First-principles data

optB86b-vdW gives a parallel bilayer of SnS2 on ZrS2 sliding from AbC AbC to AbC BcA stacking (sites lettered from the bottom, anions in capitals, strained to a common lattice) (remark: not checked against measurements) a lattice constant of 3.662 Å, a change in the electrostatic potential step (vacuum above minus below) of -35.3 mV and a switchable 2D polarization (half the magnitude of the change in the vertical dipole per area) of 0.156 pC/m. LAK + defect scattering theory gives Ni on Al's site in RuAl in Pm-3m (remark: not checked against measurements) a residual resistivity in the dilute limit of 6.96 μΩ cm per at.%. ωB97M-V//ωB97X-D3(BJ) predicts that the gas-phase dissociative ionization e⁻ + nBu → nPr + CH2⁺ + 2 e⁻ (parent molecule: butyl radical) (remark: not checked against measurements) has a thermochemical threshold energy at 0 K of 14.48 eV. PBE0-D3(BJ)/SMD//B3LYP-D4 with 12 explicit outer waters gives the reaction [Cd(H₂O)₇]²⁺ + H₃SiO₄⁻ ⇌ [Cd(H₃SiO₄)(H₂O)₅]⁺ + 2 H₂O in aqueous solution (ligand, in any protonation state: silicate) (remark: the same calculation in ωB97M-V/SMD missed its lab check; the method's mean absolute error on like measurements is 2.2 log units) a log10 of the binding constant at 25 °C of 5.0. r²SCAN predicts that a Zn atom (bonded to 5 O; to 4 O without the defect; 3.97 Å from the defect) at an O vacancy holding two H (charge +2; as one H on metal and a hydroxyl; the missing O was bonded to 3 In and 1 Ga; nearest metals Ga at 1.7 Å, In at 2.3 Å, In at 2.6 Å, In at 2.9 Å and In at 3.3 Å) in amorphous phase of In-Ga-Zn-O with 3:1:1 cation stoichiometry (remark: not checked against measurements; a learned potential made the glass; without the cell's charged background, about 0.2 eV higher per unit of positive charge; with the core hole its sign may differ) has an initial-state Zn 1s binding-energy shift (relative to its element's mean in the defect-free film) of 0.25 eV and an initial-state Zn 1s binding-energy shift (relative to the same atom without the defect) of 0.14 eV. ωB97M-V/SMD//B3LYP-D4 gives the first transition state in the aqueous cleavage of the Si-Si bond of Si(OH)3-SiH3 (a cluster model of silicon) by HF (4 further explicit waters, etchant at 1 mol/L, associative path; at this point: Si-F forms) a Si-Si Wiberg bond order (bond to the leaving group) of 0.90, an intrinsic atomic orbital charge on the central Si of 1.53 e, an intrinsic atomic orbital charge on the leaving Si of 0.31 e and a Si-F Wiberg bond order (forming bond) of 0.18. PBE0-D3(BJ)//ωB97X-D3(BJ) gives the gas-phase dissociation NbEtCl4 → NbEtCl3 + Cl (remark: not checked against measurements) a bond dissociation energy at 0 K of 3.17 eV. PBEsol predicts that Al_Cu-V_Cu pair in CuAl in C2/m, #12 (β = 125°) (remark: the same calculation in r2SCAN missed its lab check on diffusion in compounds; a lower path may exist) has a migration barrier (along a) of 1.45 eV, an activation energy of diffusion, formation plus migration (along a, stoichiometric crystal at 300 °C) of 2.24 eV, a migration barrier counted from the lowest metastable state on its path (along a) of 1.36 eV, a migration barrier (along b) of 1.36 eV, an activation energy of diffusion, formation plus migration (along b, stoichiometric crystal at 300 °C) of 2.15 eV and a migration barrier counted from the lowest metastable state on its path (along b) of 1.23 eV. r2SCAN+rVV10//rev-vdW-DF2 gives the reaction Ru(cymene)(chd)* → Ru(cymene)* + chd* on Ru(0001) precovered with 0.6 cymene per nm² (1.59 nm² cell, chd: 1,3-cyclohexadiene, cymene: p-cymene) (remark: the same calculation in rev-vdW-DF2 missed its lab check on clean surfaces' barriers; the clean surface's value is doubtful; DFT didn't follow the whole path; the saddle is mainly another motion than the bond's breaking; it binds differently on the clean surface) an energy of the transition state less that on the clean surface, both relative to the gas of 3.18 eV. r2SCAN+rVV10 gives the band of the O-H stretch of hydrogen-bonded OH bonded to Hf and Si (one mode per cell) at the reacting site after the step O-H* + HfCl4 → O-HfCl3* + HCl on amorphous SiO₂ surface carrying 4.1 × 10¹⁴ OH/cm² (in-plane cell area of 1.5 nm²) (remark: such values missed their lab check in r2SCAN+rVV10; one small patch, and a learned potential made the glass; the product may have lower forms; rough for a hydrogen-bonded group) an anharmonic wavenumber (Morse estimate) of 3238 cm-1. transition-state theory with Eckart tunneling on r2SCAN-D4//ωB97X-D3(BJ) gives the gas-phase reaction MoH2Cp2 + C6H5OH → MoH(OC6H5)Cp2 + H2 (second reactant: a molecular model of a phenolic hydroxyl; surface modeled: an oxidised carbon mask, or a resist) (remark: not checked against measurements) a log10 of the rate constant in cm³ molecule⁻¹ s⁻¹ (100 °C, high-pressure limit) of -36.4, a log10 of the rate constant in cm³ molecule⁻¹ s⁻¹ (200 °C, high-pressure limit) of -31.9, a log10 of the rate constant in cm³ molecule⁻¹ s⁻¹ (300 °C, high-pressure limit) of -29.0 and a log10 of the rate constant in cm³ molecule⁻¹ s⁻¹ (400 °C, high-pressure limit) of -26.8. transition-state theory on r2SCAN+rVV10 (no better than guessing on published processes) predicts that the initial uptake of MoCl5 after the inhibitor pinacolborane (100 Pa; a full layer wherever it stays) on clean Mo(110) vs. a-Si₃N₄ bearing 4.3 NH₂/nm² and 4.3 NH/nm² (precursor partial pressure 10 Pa) (remark: this method missed its lab check on sticking probabilities; first steps on ideal surfaces, not a film's selectivity; one patch of a glass that a learned potential made; the slab has a lower form; this approach missed its lab check on selectivity; uptake on Mo(110) is rough; uptake on Si3N4 is rough) has a log10 of the uptake rate on Mo(110) over that on Si3N4 (250 °C) of 6.3. r2SCAN+rVV10//rev-vdW-DF2 predicts that IrF4 adsorbed on Al/Ir-terminated IrAl(110) (remark: the same calculation in rev-vdW-DF2 missed its lab check on binding energies) has a harmonic free energy of adsorption at 10 Pa (200 °C) of -3.67 eV, a harmonic free energy of adsorption at 10 Pa (300 °C) of -3.38 eV and a harmonic free energy of adsorption at 10 Pa (400 °C) of -3.09 eV. DD-PBE0 on HSE06 geometries predicts that the Ti_Si–V_C complex in 4H-SiC (4H polytype, charge -1, spin 1/2, on the hexagonal site of C and the quasi-cubic site of Si, about Cs symmetry, nucleus: Si with 4 C at 1.88 to 1.89 Å, 5.18 Å from the atom with the most spin, mean of 2 alike) has a net spin on the atom (in its Voronoi cell) of 0.019 electrons. HSE06 on r2SCAN geometries gives an O atom (bonded to 1 Ga and 2 Zn at 1.78 to 1.96 Å) in amorphous phase of In-Ga-Zn-O with 1:3:2 cation stoichiometry (no defects, quench #3) (remark: such values missed their lab check; a learned potential made the glass) a quadrupole coupling C_Q of ¹⁷O of 5.78 MHz. r2SCAN ΔSCF on r2SCAN+rVV10 geometries predicts that a surface O atom (bonded to 3 Zr, and to Hf of the adsorbate; 0.5 Å below the adsorbate-free surface's top heavy atom; one of 2 alike) beside the adsorbed product of the step Hf(NMe2)4 → Hf(NMe2)3* + NMe2* on bare monoclinic ZrO2(-111) (coverage 0.75 per nm²) (remark: its lab check passed, but had no case like this; the product may have lower forms) has a core-level O 1s binding energy (from the vacuum level of the adsorbate-free surface, calibrated to one measured line) of 535.15 eV, a core-level O 1s binding-energy shift (relative to the substrate's own line) of 0.00 eV, an initial-state part of the O 1s shift (relative to the substrate's own line) of 0.03 eV and a final-state (screening) part of the O 1s shift (relative to the substrate's own line) of -0.03 eV.